Computed values

the Si-Br cleavage reaction between the OH⁻ anion and halogen-etched silicon in aqueous media (cluster model: Si(SiH3)3-Br) (3 further explicit waters, etchant at 1 mol/L, direct path with no adduct) was studied in PBE0-D3(BJ)/SMD//B3LYP-D4 (remark: this method missed its lab check; the change with temperature is unreliable; rough, as its top isn't a saddle), where its log10 of the Eyring rate per bond in s⁻¹ (80 °C, 1 mol/L of etchant) equals 6.3. polar orthorhombic (Pca21) ZrO2 with Ge on 6.25% of the cation sites and Sn on 6.25% of the cation sites (stress-free, one quasi-random Zr28Ge2Sn2O64 cell, uniform polarization reversal with oxygen crossing the cation planes, through Pbcm) was studied in HSE06 on r2SCAN+rVV10 geometries, where its computed band gap (at the transition state) equals 5.10 eV. Within LAK on r2SCAN geometries, an O atom (bonded to 2 In and 1 Ga; to 1 In and 2 Ga without the defect; 3.22 Å from the defect) at an O vacancy (charge 0; the missing O was bonded to 2 In and 1 Ga; nearest metals Ga at 1.5 Å, In at 2.4 Å, In at 2.5 Å, Zn at 2.9 Å and Ga at 2.9 Å) in amorphous In-Ga-Zn oxide (In:Ga:Zn = 2:3:1) (remark: such values missed their lab check; a learned potential made the glass) is found to have a quadrupole coupling C_Q of ¹⁷O of 4.98 MHz. Within DFT-PBEsol, the layered Ruddlesden-Popper perovskite Sr4Zr3O10 ((001) film at 0% biaxial strain, space group P21/c, the ideal Ruddlesden-Popper cell's axes a ≤ b, single domain at 0 K and fixed strain) (remark: not checked against measurements; the Ruddlesden-Popper cell can't hold tilts that may lower it) is found to have a lowest principal static permittivity of 22.2, a middle principal static permittivity of 31.2 and a highest principal static permittivity of 37.4. Within DFT-HSE06, substitutional N on an O site near the amorphous HfO2/amorphous SiO2 interface (1.3 Å into the amorphous HfO2 from interface 1, at a site bonded to 3 Hf) (remark: one site in one model; includes a wider rearrangement of the stack; not converged with the cell's size; this method missed its lab check) is found to have an effective correlation energy U (charge +1) of -0.44 eV and an effective correlation energy U (charge 0) of -0.12 eV. SiH4(ads) → SiH3(ads) + H(ads) on NbSi2(10-12) (Si termination, Nb precoverage 16.9 nm⁻²) (1.53 nm² cell) was studied in harmonic transition-state theory on optB88-vdW//rev-vdW-DF2 (remark: the same calculation in rev-vdW-DF2 missed its lab check on clean surfaces' barriers; the surface itself rearranges; the layer rearranges into a lower form than its reference; an adsorbed state may be short-lived; counts from the reactant's rearranged layer; the layer is metastable), where its log10 of the backward rate constant in s⁻¹ (300 °C, per site at unit coverages) equals 7.0. The etch step (*Si)2(*SiBr)SiBr + MeOH(g) → (*Si)2(*SiBr)Si(OCH3) + HBr(g) (MeOH replacing Br) on dimerized Si(100)-(2×1) with one terminal Si-Br bond per dimer atom (1.18 nm² cell) was studied in r2SCAN+rVV10, where its length of the new Si-O bond in the product equals 1.63 Å. the reaction SiH3CH3* → CH3* + SiH3* on Si-terminated MnP-type RhSi(011) (axes b < a < c) precovered with 4.4 PF3 per nm² (1.58 nm² cell) was studied in harmonic transition-state theory on optB88-vdW//rev-vdW-DF2 (remark: the same calculation in rev-vdW-DF2 missed its lab check on clean surfaces' barriers; only an estimate, as no saddle converged), where its log10 of the forward rate constant in s⁻¹ (200 °C) equals -13.3, its log10 of the forward rate constant in s⁻¹ (300 °C) equals -8.9, its log10 of the forward rate constant in s⁻¹ (400 °C) equals -5.8, its log10 of the backward rate constant in s⁻¹ (300 °C, per site at unit coverages) equals -7.8 and its log10 of the reaction probability per collision from the gas (300 °C, if the layer doesn't block it) equals -20.6.